DFT results

Ni5RhCu2 (Immm) / r²SCAN / shortest Cu–Cu bond length 2.51 Å / shortest Ni–Ni bond length 2.51 Å / minimum nickel–rhodium bond distance d_min 2.51 Å
AlGe (Imm2, No. 44) / r²SCAN / elastic shear modulus 35.4 GPa / modulus of elasticity 90.3 GPa / Poisson coefficient 0.28 / ρ 3.82 g/cm³ / bulk modulus 65.7 GPa / universal anisotropy index A^U 2.8
SnVTe4 (C2/m) / r²SCAN+rVV10 / formation energy from the elements -0.28 eV per atom
RbFeMo2O8 (P-3, No. 147) / r²SCAN+U / minimum molybdenum–oxygen bond distance d_min 1.72 Å / minimum iron–oxygen bond distance d_min 2.00 Å / minimum rubidium–oxygen bond distance d_min 3.07 Å